reaction Co(tmeda)Cl2(g) + 2/3 BH3(g) → Co(s) + CH3N(CH3)CHCHN(CH3)CH3(g) + 2/3 BCl3(g) + 2 H2(g), tmeda: tetramethylethylenediamine by optB88-vdW//rev-vdW-DF2 (remark: this method missed its lab check, putting depositions too far uphill) → reaction energy without zero-point or thermal corrections 0.31 eV, free energy change of the reaction at 200 °C, 1 bar of each gas -1.28 eV, free energy change of the reaction at 300 °C, 1 bar of each gas -1.53 eV, free energy change of the reaction at 400 °C, 1 bar of each gas -1.79 eV
the reaction 1/2 [ScI3]2(g) + 6 SiH2I2(g) → ScSi(s) + 5 SiHI3(g) + 7/2 H2(g) by optB88-vdW//rev-vdW-DF2 (remark: this method missed its lab check, putting depositions too far uphill) → reaction energy without zero-point or thermal corrections 1.21 eV, free energy change of the reaction at 200 °C, 1 bar of each gas 0.36 eV, free energy change of the reaction at 300 °C, 1 bar of each gas 0.21 eV, free energy change of the reaction at 400 °C, 1 bar of each gas 0.05 eV
reaction Ir(C2H4)2(acac)(g) + 9/2 CH3OH(g) → Ir(s) + Hacac(g) + 9/2 HCHO(g) + 4 CH4(g), Hacac: acetylacetone (enol), acac: acetylacetonate by rev-vdW-DF2 (remark: this method missed its lab check, putting depositions too far uphill) → reaction energy without zero-point or thermal corrections 0.02 eV, free energy change of the reaction at 200 °C, 1 bar of each gas -3.25 eV, free energy change of the reaction at 300 °C, 1 bar of each gas -3.80 eV, free energy change of the reaction at 400 °C, 1 bar of each gas -4.35 eV
reaction [Al(N(CH3)2)3]2(g) + 1/2 [NiCl2]2(g) → Ni(s) + 2 Al(N(CH3)2)2Cl(g) + 2 CH3NCH2(g) + H2(g) by RPBE//rev-vdW-DF2 (remark: this method missed its lab check, putting depositions too far uphill) → reaction energy without zero-point or thermal corrections 0.34 eV, free energy change of the reaction at 200 °C, 1 bar of each gas -2.78 eV, free energy change of the reaction at 300 °C, 1 bar of each gas -3.35 eV, free energy change of the reaction at 400 °C, 1 bar of each gas -3.92 eV
reaction Al(C2H5)3(g) + NiCp(NO)(g) → NiAl(s) + 5 C2H4(g) + CO(g) + 1/2 N2(g) by optB88-vdW//rev-vdW-DF2 (remark: this method missed its lab check, putting depositions too far uphill) → reaction energy without zero-point or thermal corrections 0.34 eV, free energy change of the reaction at 200 °C, 1 bar of each gas -3.12 eV, free energy change of the reaction at 300 °C, 1 bar of each gas -3.78 eV, free energy change of the reaction at 400 °C, 1 bar of each gas -4.42 eV
reaction TiF4(g) + 7/3 (CH3)2NNH2(g) → TiN(s) + 7/3 CH3NCH2(g) + 1/6 N2(g) + NH3(g) + 4 HF(g) by rev-vdW-DF2 (remark: this method missed its lab check, putting depositions too far uphill) → reaction energy without zero-point or thermal corrections 2.34 eV, free energy change of the reaction at 200 °C, 1 bar of each gas -0.88 eV, free energy change of the reaction at 300 °C, 1 bar of each gas -1.47 eV, free energy change of the reaction at 400 °C, 1 bar of each gas -2.07 eV
the reaction Pt(acac)2(g) + 5 H2(g) → Pt(s) + 4 CO(g) + 6 CH4(g), acac: acetylacetonate by RPBE//rev-vdW-DF2 (remark: this method missed its lab check, putting depositions too far uphill) → reaction energy without zero-point or thermal corrections -2.89 eV, free energy change of the reaction at 200 °C, 1 bar of each gas -6.00 eV, free energy change of the reaction at 300 °C, 1 bar of each gas -6.70 eV, free energy change of the reaction at 400 °C, 1 bar of each gas -7.37 eV
the reaction Zn(C2H5)2(g) + 1/4 [CuCl]4(g) → Cu(s) + Zn(C2H5)Cl(g) + 1/2 C2H4(g) + 1/2 C2H6(g) by optB88-vdW//rev-vdW-DF2 (remark: this method missed its lab check, putting depositions too far uphill) → reaction energy without zero-point or thermal corrections -1.07 eV, free energy change of the reaction at 200 °C, 1 bar of each gas -1.51 eV, free energy change of the reaction at 300 °C, 1 bar of each gas -1.60 eV, free energy change of the reaction at 400 °C, 1 bar of each gas -1.69 eV
reaction 2 Ni(acac)2(g) + 7/2 [Al(N(CH3)2)3]2(g) + 13/2 H2(g) → Ni2Al3(s) + 4 Al(N(CH3)2)2(acac)(g) + 13 HN(CH3)2(g), acac: acetylacetonate by RPBE//rev-vdW-DF2 (remark: this method missed its lab check, putting depositions too far uphill) → reaction energy without zero-point or thermal corrections -6.93 eV, free energy change of the reaction at 200 °C, 1 bar of each gas -11.74 eV, free energy change of the reaction at 300 °C, 1 bar of each gas -12.91 eV, free energy change of the reaction at 400 °C, 1 bar of each gas -14.04 eV
the reaction RuCl4(g) + 2 H2O(g) → Ru(s) + O2(g) + 4 HCl(g) by RPBE//rev-vdW-DF2 (remark: this method missed its lab check, putting depositions too far uphill) → reaction energy without zero-point or thermal corrections 3.00 eV, free energy change of the reaction at 200 °C, 1 bar of each gas 1.51 eV, free energy change of the reaction at 300 °C, 1 bar of each gas 1.28 eV, free energy change of the reaction at 400 °C, 1 bar of each gas 1.04 eV
reaction 13 Al(CH3CH(CH2)CH3)3(g) + 3 TiI4(g) → Ti3Al(s) + 12 Al(CH3CH(CH2)CH3)2I(g) + 15/2 CH3CH(CH3)CH3(g) + 15/2 CH3C(CH2)CH3(g) by rev-vdW-DF2 (remark: this method missed its lab check, putting depositions too far uphill) → reaction energy without zero-point or thermal corrections -0.94 eV, free energy change of the reaction at 200 °C, 1 bar of each gas -9.89 eV, free energy change of the reaction at 300 °C, 1 bar of each gas -11.68 eV, free energy change of the reaction at 400 °C, 1 bar of each gas -13.45 eV
overall deposition reaction Ti(CH3)Cl3(g) + 4 SiH2Cl2(g) → TiSi2(s) + 2 SiCl2(g) + CH4(g) + 7 HCl(g) by optB88-vdW//rev-vdW-DF2 (remark: this method missed its lab check, putting depositions too far uphill) → reaction energy without zero-point or thermal corrections 7.56 eV, free energy change of the reaction at 200 °C, 1 bar of each gas 4.47 eV, free energy change of the reaction at 300 °C, 1 bar of each gas 3.86 eV, free energy change of the reaction at 400 °C, 1 bar of each gas 3.25 eV